Computed values

Ga2Se5 (C2/m) by rev-vdW-DF2 => calculated smallest direct gap 1.365 eV